compound & symmetry & system & theory & remark & result \\
\hline
K2NaH2F & Cm & +2.4% (001) biaxial strain & G0W0+BSE & - & Eb (lowest direct exciton) 1.140 eV; energy of the lowest optically active exciton 5.066 eV; n(589 nm) with excitonic effects 1.623 \\
CuSc2O & R3m & - & WC & doubtful: it includes the strain energy of another functional's geometry & formation energy from the elements -1.49 eV atom⁻¹ \\
LaAu2B2C & I4/mmm & - & vdW-DF3-opt1 & - & min. optical phonon freq. at Γ (imag. as negative) 47.93 cm^-1 \\
RuPtO4 & Cmmm & -1.2% (001) biaxial strain & r2SCAN meta-GGA & - & largest Ru–ligand distance in the first coordination shell 1.977 Å; lattice strain perpendicular to the (001) planes 0.840 % \\